Calculated properties

We ran TM on intermetallic MgTiRhGa (No. 216) and found that its ΔH_f is -0.54 eV/atom.

We ran DFT-r2SCAN on BaAu2Sb2 (P21/m) and found that its ΔH_f is -0.67 eV/atom.

We ran PET-OMAD-S+D3(BJ) (machine-learned potential) on Sr4Br3Cl5 (Pm) and found that its ΔH_f is -2.56 eV/atom.

When GaAl6Sb4As3 (No. 160) is calculated with DFT-HSE06 (remark: doubtful: it includes the strain energy of another functional's geometry), the ΔH_f is -0.39 eV/atom.

We ran DFT-PBEsol on the strontium iron copper oxide Sr2FeCuO6 (No. 148) and found that its ΔH_f is -1.78 eV/atom.

We ran RPA@r2SCAN on intermetallic NbRh3Ga2 (No. 123) and found that its ΔH_f is -0.69 eV/atom.

When intermetallic TiRh2Pd (No. 123) is calculated with r2SCAN-L, the ΔH_f is -0.57 eV/atom.

When Rb2Mg2H4ClF (No. 139) is calculated with SG4, the ΔH_f is -0.90 eV/atom.

When Hf2TaRu (P4/mmm) is calculated with SevenNet-l3i5 (machine-learned potential), the ΔH_f is -0.31 eV/atom.

When the strontium aluminum hafnium oxide SrAl2HfO6 (No. 146) is calculated with DFT-HSE06, the ΔH_f is -3.18 eV/atom.

We ran DFT-r2SCAN on Pb2CdSeS2 (No. 15) and found that its ΔH_f is -0.68 eV/atom.

When Hf2Ti2P (P-3m1) is calculated with DFT-PBEsol, the ΔH_f is -0.35 eV/atom.

When the strontium bismuth selenide Sr3Bi2Se6 (No. 166) is calculated with r2SCAN+rVV10, the ΔH_f is -1.48 eV/atom.

When YNi4Al (Cmmm) is calculated with DFT-r2SCAN, the ΔH_f is -0.50 eV/atom.

We ran PET-OMAD-S (machine-learned potential) on the titanium aluminum silicide TiAlSi (No. 63) and found that its ΔH_f is -0.56 eV/atom.

We ran rVV10 on Nb4Se7S (P3m1) and found that its ΔH_f is -0.82 eV/atom.